Calculated properties

Within transition-state theory on r²SCAN+rVV10, the reaction N-H* + MoO2Cl2 → N-MoOCl2(OH)* on θ-TaN(0001) with 1 ML NH on the next-layer N sites (0.89 nm² supercell, gas pressure 10 Pa) (remark: this method missed its lab check on sticking probabilities; a structure isn't fully relaxed; its electronic state is in doubt) is found to have a log10 of the back-reaction rate constant in s⁻¹ at 250 °C of -1.0.
Within transition-state theory on r²SCAN+rVV10, the reaction C4H10O3P* + H2O → BuPO3H2 + OH* at a full inhibitor layer of butylphosphonic acid (bound by BuPO3H2 + OH* → PC4H10O3* + H2O; 1.4 per nm²) on OH-terminated a-WO₃ (4.1 OH/nm²) as a model for tungsten native oxide (1.46 nm² supercell, gas pressure 10 Pa) (remark: this method missed its lab check on layers' densities and losses; one patch of a glass that a learned potential made; with estimated vibrations) is found to have an Arrhenius activation energy of the gaseous product's desorption step, 250 °C of 1.24 eV, a log₁₀ of the Arrhenius prefactor for desorption of the gaseous reaction product, in s⁻¹, at 250 °C of 19.4 and a log10 of the desorption rate constant of the gaseous product in s⁻¹ at 250 °C of 7.4.
The reaction MoF6 → MoF5* + F* on hydroxylated hexagonal La₂O₃(0001) (10.0 OH/nm²) (1.20 nm² surface unit cell) was studied in HSE06-D3(BJ)//r²SCAN+rVV10 (remark: r2SCAN+rVV10 missed its lab check on barriers; includes a surface proton's move; other bonds change too; the slab has a lower form; the surface has many forms, and lower ones may exist), where its activation barrier from the adsorbed state equals 0.90 eV.
H2 adsorbed on a full inhibitor layer of bis(dimethylamino)dimethylsilane (bound by SiMe2(NMe2)2 + H* → SiC4H12N* + C2H7N; 2.8 per nm²) on OH-terminated wz-CoO(0001), 5.7 bridge-bonded OH per nm², a model for cobalt's native oxide (1.40 nm² surface unit cell) was studied in rev-vdW-DF2//r²SCAN+rVV10 (remark: r2SCAN+rVV10 missed its lab check on layers' densities and losses; this method nearly closes the oxide's gap), where its E_ads of the molecule (negative = bound) equals -0.06 eV.
The reaction HfCl4 → HfCl3* + Cl* at a full inhibitor layer of 1,2-ethanedithiol (bound by ethanedithiol → C2H5S2* + ½ H2; 3.2 per nm²), less one molecule per cell, on bare Ru(0001) surface (1.57 nm² supercell, gas pressure 10 Pa) was studied in transition-state theory on optB88-vdW//r²SCAN+rVV10 (remark: not checked against measurements; from a constrained structure, not a true saddle; the product can fall back, so it assumes a further step that takes 1 s; with estimated vibrations), where its log10 of the net rate per site in s⁻¹ at 150 °C, for this reaction in the absence of competing ones equals 1.6, its log10 of the net rate per site in s⁻¹ at 250 °C, for this reaction in the absence of competing ones equals 1.4 and its log10 of the net rate per site in s⁻¹ at 350 °C, for this reaction in the absence of competing ones equals 1.2.
The reaction O-H* + MoO2Cl2 → O-MoO2Cl* + HCl on GaN(0001), with OH on three in four of the top Ga atoms and H2O on the rest (1.05 nm² cell) was studied in HSE06-D3(BJ)//r²SCAN+rVV10 (remark: r2SCAN+rVV10 missed its lab check on barriers; a lower path may exist; other bonds change too; the polar slab has an unscreened field; the slab has a lower form), where its transition-state energy relative to the separated reactants equals -0.54 eV.
The reaction O-H* + Cu(hfac)2 → O-Cu(hfac)* + Hhfac (Cu(hfac)2 = bis(hexafluoroacetylacetonato)copper) on OH-terminated amorphous SiO₂ (4.1 OH nm⁻²) (2.90 nm² surface unit cell) was studied in r²SCAN+rVV10 (remark: one patch of a glass that a learned potential made; the slab has a lower form), where its atoms-in-molecules (AIM) charge of the reacting Cu atom at the transition state equals 1.29 e.
The reaction [C6H5O3P]H* + HfCl4 → [C6H5O3P]HfCl3* + HCl at a full inhibitor layer of phenylphosphonic acid (bound by PhPO3H2 + OH* → PC6H5O3* + H* + H2O; 3.3 per nm²), less one molecule per cell, on OH-terminated amorphous HfO₂ (6.7 OH nm⁻²) (1.19 nm² supercell, gas pressure 10 Pa) was studied in transition-state theory on ωB97M-V//r²SCAN+rVV10 (remark: not checked against measurements; one patch of a glass that a learned potential made; with estimated vibrations), where its log10 of the net rate per site in s⁻¹ at 150 °C, for this reaction in the absence of competing ones equals 3.8, its log10 of the net rate per site in s⁻¹ at 250 °C, for this reaction in the absence of competing ones equals 4.1 and its log10 of the net rate per site in s⁻¹ at 350 °C, for this reaction in the absence of competing ones equals 4.1.
Within transition-state theory on r²SCAN+rVV10, the reaction Ru(EtCp)2 → C14H17Ru* + H* (by C-H scission, and then H2O leaves to the gas; Ru(EtCp)2 = bis(ethylcyclopentadienyl)ruthenium) at a full inhibitor layer of (dimethylamino)trimethylsilane (bound by SiMe3(NMe2) + H* → SiC3H9* + C2H7N; 2.7 per nm²) on amorphous MoO₃ surface bearing 4.1 OH groups per square nanometer, a model of the native oxide on Mo metal (1.46 nm² supercell, gas pressure 10 Pa) (remark: not checked against measurements; from a constrained structure, not a true saddle; one patch of a glass that a learned potential made; with estimated vibrations) is found to have a log10 of the net rate per site in s⁻¹ at 150 °C, for this reaction in the absence of competing ones of -12.4, a log10 of the net rate per site in s⁻¹ at 250 °C, for this reaction in the absence of competing ones of -10.2 and a log10 of the net rate per site in s⁻¹ at 350 °C, for this reaction in the absence of competing ones of -8.7.
Bis(N,N'-diisopropylacetamidinato)manganese adsorbed on a full inhibitor layer of aniline (bound by aniline → C6H6N* + ½ H2; 4.5 per nm²) on clean (100)-oriented TiN surface (1.78 nm² surface unit cell) was studied in optB88-vdW//r²SCAN+rVV10 (remark: not checked against measurements), where its E_ads of the molecule (negative = bound) equals -0.99 eV.
The reaction 2 SiC4H11O3* → Si2C4H13O6* + C4H9* at a full inhibitor layer of butyltrihydroxysilane (bound by Si(nBu)(OH)3 → SiC4H11O3* + ½ H2; 5.2 per nm²) on bare Mo(110) surface (1.54 nm² surface unit cell) was studied in rev-vdW-DF2//r²SCAN+rVV10 (remark: r2SCAN+rVV10 missed its lab check on layers' densities and losses; from a constrained structure, not a true saddle), where its activation energy barrier equals 2.34 eV.
The reaction SiH2(NEt2)2 → C8H21N2Si* + H* (by C-H scission; SiH2(NEt2)2 = bis(diethylamino)silane) at a full inhibitor layer of aniline (bound by aniline → C6H6N* + ½ H2; 5.4 per nm²) on bare Cu(111) surface (1.48 nm² surface unit cell) was studied in r²SCAN+rVV10 (remark: not checked against measurements; a surface atom is drawn up, over an unknown barrier; from a constrained structure, not a true saddle), where its transition-state energy relative to the separated reactants equals 2.40 eV, its activation barrier from the adsorbed state equals 2.93 eV and its inhibitor-induced shift in transition-state energy (inhibited minus uninhibited surface, each at its best site) equals 3.15 eV.